| crystal | case | functional | remark | result |
|---|---|---|---|---|
| reaction HfCpNCl2* → HfCpNCl* + Cl* on Hf/N-terminated HfN(100) | - | r²SCAN+rVV10//rev-vdW-DF2 | this method puts whole depositions too far uphill | ΔE of reaction with adsorbates at infinite separation -0.26 eV |
| the reaction cyclo[C(CH2CH3)(SiI)CHCHCHCH]* → (EtCp)* + SiI* on Ni/Si-terminated NiSi(010) (axes b < a < c) | - | r²SCAN+rVV10//rev-vdW-DF2 | not checked against measurements | ΔE of reaction with adsorbates at infinite separation -0.44 eV |
| clean Ge(001)-2×1 | reaction Bi (second layer) + Ge (top layer) → Bi (top layer) + Ge (second layer) (direct exchange between the top two layers; the two bonded atoms swap places directly, with no adatom or vacancy to help), 2.56 nm² cell | RPBE//r²SCAN+rVV10 | not checked against measurements | reaction energy (negative = exothermic) -0.89 eV |
| BOC(CF3)(CHC(CF3)(O))* dissociation to B* + hfac* on the (100) facet of rhodium | hfac: hexafluoroacetylacetonate | rev-vdW-DF2 | not checked against measurements | ΔE of reaction with adsorbates at infinite separation 0.15 eV |
| SiFN(CH3)2(ads) → SiN(CH3)2(ads) + F(ads) on CoSi2(110) with mixed Co/Si termination | - | optB88-vdW//rev-vdW-DF2 | not checked against measurements; the surface itself rearranges | ΔE of reaction with adsorbates at infinite separation 0.07 eV |
| reaction AlH2(acac)* → AlH(acac)* + H* on Co(0001) | acac: acetylacetonate | rev-vdW-DF2 | this method puts whole depositions too far uphill | ΔE of reaction with adsorbates at infinite separation -0.89 eV |
| bond-breaking step CH3CH2I* → CH3CHI* + H* on chlorine-precovered iridium (111), 7.8 Cl nm⁻² | periodic surface cell of 1.03 square nanometres | RPBE//rev-vdW-DF2 | not checked against measurements; the search may have missed a lower arrangement of the layer | ΔE of reaction with adsorbates at infinite separation 1.32 eV |
| the reaction AlH(Me-amd)* → AlH* + Me-amd* on Al/Cu-terminated θ-CuAl2(101) | Me-amd: N,N'-dimethylacetamidinate | r²SCAN+rVV10//rev-vdW-DF2 | this method puts whole depositions too far uphill | ΔE of reaction with adsorbates at infinite separation 0.39 eV |
| hydrogenated a-Si containing 10 atomic percent hydrogen (represented by H12Si108) | reaction Si-H + H2S → Si-SH + H2 of one molecule with one Si-H bond, one bond (d = 1.5 Å) picked for its low-lying product, attacked Si with 1 H and 3 Si neighbours, leaving H with 1 Si neighbours | rev-vdW-DF2 on r²SCAN+rVV10 geometries | the same calculation in r2SCAN+rVV10 missed its lab check on reaction energies; a learned potential made the glass; some cells of the glass have a lower form | reaction energy (relative to the gas-phase molecule and pristine glass, by-product in the gas phase, negative if exothermic) -0.72 eV |
| Al(N(CH3)2)2Cl* → Al(N(CH3)2)2* + Cl* step on η2-CuAl(001), Al/Cu-terminated, Miller indices for b < c < a | - | r²SCAN+rVV10//rev-vdW-DF2 | this method puts whole depositions too far uphill | ΔE of reaction with adsorbates at infinite separation 0.13 eV |
| H-loss step CH2NH* → CH2N* + H* on the ScSi(010) slab (Sc/Si-terminated, bulk cell edges c < a < b) | - | rev-vdW-DF2 | not checked against measurements | ΔE of reaction with adsorbates at infinite separation -0.18 eV |
| the reaction Ni(acac)2* + H* → Ni(acac)* + Hacac* on Al-terminated NiAl(100) | Hacac: acetylacetone (enol), acac: acetylacetonate | RPBE//rev-vdW-DF2 | this method puts whole depositions too far uphill | ΔE of reaction with adsorbates at infinite separation -0.29 eV |
| vitreous Y2O3 | reaction Y-O + HBr → Y-Br + H-O of one molecule with one Y-O bond, site-averaged over 3 representative bonds | r²SCAN on r²SCAN+rVV10 geometries | the same calculation in r2SCAN+rVV10 missed its lab check on reaction energies; a learned potential made the glass; the search is unsure in glasses with a metal; at some sites the attacked bond doesn't fully break | reaction energy ΔE referenced to the isolated molecule and the bare glass, negative if favorable 0.08 eV |
| reaction AlH(CH3)2* → Al(CH3)2* + H* on Al-terminated RuAl(100) precovered with 1.9 chd per nm² | 1.61 nm² cell, chd: 1,3-cyclohexadiene | RPBE//rev-vdW-DF2 | this method puts whole depositions too far uphill; the program warned about an electronic state | ΔE of reaction with adsorbates at infinite separation 0.77 eV |
| the reaction CH2CHCHCH2* → CH2CHCHCH* + H* on Al-terminated Ni2Al3(10-11) | - | rev-vdW-DF2 | not checked against measurements | ΔE of reaction with adsorbates at infinite separation 0.45 eV |
| porous organosilicate glass (SiCOH) with two methyl groups to three Si (modelled as Si27C18O45H54) | reaction Si-CH3 + CH3OH → Si-OCH3 + CH4 of one molecule with one Si-CH3 bond, lowest found in a search over such bonds | PBE0-D3(BJ) on r²SCAN+rVV10 geometries | the same calculation in r2SCAN+rVV10 missed its lab check on reaction energies; the glass is a bond-switching model | reaction energy (relative to the gas-phase molecule and pristine glass, by-product in the gas phase, negative if exothermic) -1.18 eV |
| vitreous GeSe2 | reaction Ge-Se + HF → Ge-F + H-Se of one molecule with one Ge-Se bond, site selected as typical, Ge–Se distance 2.37 Å, first shell of 4 Se for the attacked Ge and 2 Ge for the leaving Se, Ge–Se–Ge = 98° | r²SCAN on r²SCAN+rVV10 geometries | the same calculation in r2SCAN+rVV10 missed its lab check on reaction energies; a learned potential made the glass | reaction energy ΔE referenced to the isolated molecule and the bare glass, negative if favorable 0.27 eV |
| otherwise clean AlAs(110) | reaction H* + H* → H2(g) (recombinative desorption) at two top atoms that face each other across a trough (Al-H and As-H), computational cell spanning 1.36 nm^2 | r²SCAN+rVV10 | not checked against measurements | ΔE_rxn (to separated products) -0.16 eV; reaction energy with the products still adsorbed -0.27 eV; ΔE_des (gaseous product) 0.11 eV |
| BPSG with an atomic ratio B:P:Si = 3:2:14 (modeled as Si28B6P4O75) | reaction Si-O + CH3OH → Si-OCH3 + H-O of one molecule with one Si-O bond, site-averaged over 3 representative bonds | PBE0-D3(BJ) on r²SCAN+rVV10 geometries | the same calculation in r2SCAN+rVV10 missed its lab check on reaction energies; the glass is a bond-switching model | reaction energy ΔE referenced to the isolated molecule and the bare glass, negative if favorable 0.57 eV |
| Si(111) capped by a monolayer of Cl, one on each topmost Si | etch step Cl(g) → Cl (on the site's own Si), with the surface's Si-Si and Si-Si (the named bond) parted, and Si-Cl formed (the first reaction of Cl• near the Si-Si back bond of (*Si)2SiCl2; once the site has reacted with 1 Cl2), in-plane supercell area: 1.15 nm2 | r²SCAN+rVV10 | not checked against measurements; an adsorbed atom starts beneath the surface; includes the strain of a crowded layer; its electronic state is in doubt; without the halogen atom's spin-orbit coupling | reaction energy from the separated reactants to the product -2.64 eV |
| the reaction cyclo[CH(CH3)CH2CH2CH2CH2]* → cyclo[C(CH3)CH2CH2CH2CH2]* + H* on Si-terminated ZrSi2(021) (axes c < a < b) | - | rev-vdW-DF2 | not checked against measurements | ΔE of reaction with adsorbates at infinite separation -0.45 eV |
| reaction CH3OH* → CH3* + OH* on Ru(10-15) precovered with 1.2 dmpd per nm² | 1.69 nm² cell, dmpd: 2,4-dimethylpentadienyl | optB88-vdW//rev-vdW-DF2 | not checked against measurements | ΔE of reaction with adsorbates at infinite separation -1.25 eV |
| reaction O2* → 2 O* on Si-terminated HfSi(210) (axes b < c < a) | - | r²SCAN+rVV10//rev-vdW-DF2 | not checked against measurements | ΔE of reaction with adsorbates at infinite separation -5.85 eV |
| splitting of SiH2(CH3)2* into co-products SiH2CH3* and CH3* on the (110) face of tungsten | - | rev-vdW-DF2 | not checked against measurements | ΔE of reaction with adsorbates at infinite separation -0.63 eV |